Calculated properties

Task: estimate the transition-state theory on optB88-vdW//r2SCAN+rVV10 result for (1-ethyl-1,4-cyclohexadiene)(ethylbenzene)ruthenium adsorbed on a full inhibitor layer of trimethoxy(propyl)silane (bound by Si(nPr)(OMe)3 + H* → SiC5H13O2* + CH4O; 2.8 per nm²), less one molecule per cell, on amorphous SiO2 with 4.1 OH per nm² (1.45 nm² cell, gas at 10 Pa) (remark: not checked against measurements; one patch of a glass that a learned potential made; the slab has a lower form; with estimated vibrations).
Answer: log10 of the equilibrium fractional coverage of the molecular (non-dissociated) precursor state at 250 °C, ignoring its reactions -3.2

Q: What does transition-state theory on HSE06-D3(BJ)//r2SCAN+rVV10 give for trimethylgallium adsorbed on a full inhibitor layer of (dimethylamino)trimethylsilane (bound by SiMe3(NMe2) + H* → SiC3H9* + C2H7N; 2.7 per nm²), less one molecule per cell, on amorphous Al2O3 with 7.2×10¹⁴ OH/cm² (1.11 nm² surface unit cell, gas-phase pressure of 10 Pa) (remark: not checked against measurements; one patch of a glass that a learned potential made; the slab has a lower form; with estimated vibrations)?
A: The log10 of the equilibrium fractional coverage of the molecular (non-dissociated) precursor state at 250 °C, ignoring its reactions is -3.1.

Task: estimate the transition-state theory on rev-vdW-DF2//r2SCAN+rVV10 result for bis(cyclopentadienyl)dimethylhafnium adsorbed on a full inhibitor layer of pyridine (bound by pyridine → C5H4N* + ½ H2; 4.7 per nm²), less one molecule per cell, on clean (110) surface of tungsten (1.48 nm² surface unit cell, gas-phase pressure of 10 Pa) (remark: not checked against measurements; with estimated vibrations).
Answer: log10 of the equilibrium fractional coverage of the molecular (non-dissociated) precursor state at 250 °C, ignoring its reactions -4.8

Q: What does transition-state theory on r2SCAN+rVV10 give for H2 adsorbed on amorphous Si3N4 at coverages of 4.3 NH2/nm² and 4.3 NH/nm² after conversion of one N-H* site to N-MoO2Br* by MoO2Br2 with release of HBr (1.16 nm² surface unit cell, gas-phase pressure of 10 Pa) (remark: not checked against measurements; one patch of a glass that a learned potential made; the precursor's own reaction is doubtful; the slab has a lower form)?
A: The log10 of the equilibrium fractional coverage of the molecular (non-dissociated) precursor state at 250 °C, ignoring its reactions is -7.6.

Q: What does transition-state theory on optB88-vdW//r2SCAN+rVV10 give for tetrakis(dimethylamido)hafnium adsorbed on a full inhibitor layer of ethanol (bound by EtOH → C2H5O* + ½ H2; 6.7 per nm²), less one molecule per cell, on bare TiN(100) slab (1.78 nm² surface unit cell, gas-phase pressure of 10 Pa) (remark: not checked against measurements; with estimated vibrations)?
A: The log10 of the equilibrium fractional coverage of the molecular (non-dissociated) precursor state at 250 °C, ignoring its reactions is -7.4.

Q: What does transition-state theory on optB88-vdW//r2SCAN+rVV10 give for bis(cyclopentadienyl)dihydridomolybdenum adsorbed on a full inhibitor layer of bis(dimethylamino)dimethylsilane (bound by SiMe2(NMe2)2 → SiC6H17N2* + ½ H2; 2.0 per nm²), less one molecule per cell, on clean (110) surface of molybdenum (1.54 nm² surface unit cell, gas-phase pressure of 10 Pa) (remark: not checked against measurements; with estimated vibrations)?
A: The log10 of the equilibrium fractional coverage of the molecular (non-dissociated) precursor state at 250 °C, ignoring its reactions is 0.0.

Task: estimate the transition-state theory on rev-vdW-DF2//r2SCAN+rVV10 result for HfCl4 adsorbed on a full inhibitor layer of aniline (bound by aniline → C6H6N* + H*; 2.7 per nm²) on bare (010) surface plane of NiSi (Pnma indexing, shortest cell edge along b) (1.13 nm² surface unit cell, gas-phase pressure of 10 Pa) (remark: not checked against measurements; the slab has a lower form; with estimated vibrations).
Answer: log10 of the equilibrium fractional coverage of the molecular (non-dissociated) precursor state at 250 °C, ignoring its reactions -5.0

Task: estimate the transition-state theory on r2SCAN+rVV10 result for bis(2,4-dimethylpentadienyl)ruthenium adsorbed on a full inhibitor layer of bis(dimethylamino)dimethylsilane (bound by SiMe2(NMe2)2 → SiC6H17N2* + ½ H2; 1.9 per nm²) on clean (0001) surface of ruthenium (1.57 nm² surface unit cell, gas-phase pressure of 10 Pa) (remark: not checked against measurements; with estimated vibrations).
Answer: log10 of the equilibrium fractional coverage of the molecular (non-dissociated) precursor state at 250 °C, ignoring its reactions -8.2

Task: estimate the transition-state theory on r2SCAN+rVV10 result for benzenethiol adsorbed on clean (111) surface of copper (0.88 nm² surface unit cell, gas-phase pressure of 10 Pa).
Answer: log10 of the equilibrium fractional coverage of the molecular (non-dissociated) precursor state at 250 °C, ignoring its reactions -2.5